First-principles data

Within PET-MAD-S 1.6 (machine-learned potential), neutral C_i in Ti8N5 (#115) (26-site supercell, μ_Ti at the Ti-rich limit) is found to have an E_f of -2.47 eV. A slab model of the (100) surface of RuCoSi2 (ca. 9 Å thick, outermost ruthenium exchanged for palladium) was studied in DFT-PBE, where its calculated electronic band gap equals 0.00 eV. A 2D slab of Ge2Sc2S5 (#164) (thickness of 2 layers) was studied in LAK, where its electron affinity χ equals 4.77 eV. CoZnO3 (#148) was studied in DFT-PBEsol, where its a-axis lattice constant equals 4.888 angstrom and its unit-cell edge length c equals 13.52 angstrom.